First-principles data

An arsenic dopant on a silicon site (As_Si) (site 5 of 5) in Sn2GeSi5 (R3m) (1 in 20) was studied in PET-OMat-S (machine-learned potential), where its substitution energy equals 0.12 eV.
Within PET-OMat-S (machine-learned potential), a phosphorus dopant on a sulfur site (P_S) in HgCdSTe (P-4m2) (1 in 8) is found to have a substitution energy of 1.13 eV.
An indium dopant on a silicon site (In_Si) (next to 1 Nb, 9 Si, 1 Ta and 3 W) in TaNbWSi6 (P2) (1 in 24) was studied in MACE-MPA-0 (machine-learned potential), where its substitution energy equals 2.29 eV.
Within PBEsol+D3(BJ), a mercury dopant on an aluminum site (Hg_Al) in AlInGa2O6 (R3) (1 in 4) (remark: doubtful: it includes the strain energy of another functional's geometry) is found to have a substitution energy of 8.44 eV.
Within PBEsol, an antimony dopant on a magnesium site (Sb_Mg) in MgIn2HfO6 (P-3m1) (1 in 4) is found to have a substitution energy of 3.15 eV.
Within PBE, a chlorine dopant on a carbon site (Cl_C) in Zr2InC MAX phase (1 in 8) (remark: doubtful: it includes the strain energy of another functional's geometry) is found to have a substitution energy of 1.34 eV.
An antimony dopant on a tin site (Sb_Sn) in stannite Cu2CdSnSe4 (1 in 4) was studied in SevenNet-l3i5 (machine-learned potential), where its substitution energy equals 0.74 eV.
Within PBE, a bismuth dopant on a sulfur site (Bi_S) (site 1 of 3) in In4SeS3 (Pm) (1 in 12) (remark: doubtful: it includes the strain energy of another functional's geometry) is found to have a substitution energy of 2.43 eV.
A niobium dopant on a zirconium site (Nb_Zr) in ZrPt3Si4 (Pm) (under -3% of biaxial strain in the (001) plane (on the ordered crystal's own axes), 1 in 4) was studied in PBEsol, where its substitution energy equals -0.15 eV.
A tin dopant on an aluminum site (Sn_Al) in AlAsN2O (Cc) (1 in 6) was studied in PBEsol, where its substitution energy equals 5.11 eV.
In substituting for Mg (next to 1 S and 3 Se) in Mg2Cd4S5Se (P3m1) (1 in 6) was studied in MACE-MPA-0 (machine-learned potential), where its substitution energy equals 1.81 eV.
Within r2SCAN+D4, Bi substituting for Zn in Mg2CdZnO4 (Pmm2) (1 in 4) (remark: doubtful: it includes the strain energy of another functional's geometry) is found to have a substitution energy of 3.58 eV.
An indium dopant on a silicon site (In_Si) (site 2 of 2) in 4H-SiC (1 in 16) was studied in LDA (remark: doubtful: it includes the strain energy of another functional's geometry), where its substitution energy equals 4.47 eV.
Within PBEsol, a tin dopant on a titanium site (Sn_Ti) in La2Ti2O7 pyrochlore (1 in 8) is found to have a substitution energy of 4.11 eV.
Within revPBE, a hafnium dopant on a magnesium site (Hf_Mg) in C15 MgZn2 (Fd-3m) (1 in 8) is found to have a substitution energy of -0.17 eV.
Within MACE-MPA-0 (machine-learned potential), a scandium dopant on a calcium site (Sc_Ca) in Li4CaCdGe2 (R-3m) (1 in 4) is found to have a substitution energy of 0.19 eV.
Within WC, a gallium dopant on a tin site (Ga_Sn) in SnGe2Se2Te (P3m1) (1 in 4) (remark: doubtful: it includes the strain energy of another functional's geometry) is found to have a substitution energy of 0.25 eV.
A manganese dopant on a bismuth site (Mn_Bi) in a sheet of BiSbTe3 (1 in 4) was studied in r2SCAN (remark: doubtful: it includes the strain energy of another functional's geometry), where its substitution energy equals 0.14 eV.
Ga substituting for Ge (site 1 of 3) in Ge3Si7 (Cm) (1 in 9) was studied in PET-OMat-S (machine-learned potential), where its substitution energy equals 0.35 eV.
An aluminum dopant on a cadmium site (Al_Cd) in Cd4Se3S (P-43m) (1 in 16) was studied in r2SCAN (remark: doubtful), where its substitution energy equals 0.15 eV.
A carbon dopant on a nitrogen site (C_N) in NbN (P-3m1) (1 in 18) was studied in PBEsol, where its substitution energy equals 1.92 eV.
Within r2SCAN, a tin dopant on an antimony site (Sn_Sb) in Ga3As2Sb (P3m1) (1 in 4) is found to have a substitution energy of 0.75 eV.
Within PBE, a germanium dopant on a nitrogen site (Ge_N) (next to 5 Sc and 1 Y) in YSc2N3 (Cmcm) (1 in 12) is found to have a substitution energy of 5.36 eV.
Within r2SCAN, Se substituting for Sb (site 2 of 2) in Ga2AsSb (R3m) (1 in 8) (remark: doubtful) is found to have a substitution energy of -0.11 eV.